formula & space group & system & functional & calculated bandgap [eV] & expt. \\
\hline
Ba₂AgSb & Fm3̄m & - & DFT-r2SCAN & 0.35 & - \\
rock-salt BaO & Fm-3m & (001) surface, 8.4 Å film & HSE06@PBE & 3.25 & bulk BaO (Fm-3m): band gap 4.2 eV (single crystal) \\
Ca₂P(112̄0) & R3̄m & 14.6 Å thick film & DFT-PBE & 0.00 & - \\
NbWTe4 & Cm & sheet, 1 layer & rVV10 & 0.00 & - \\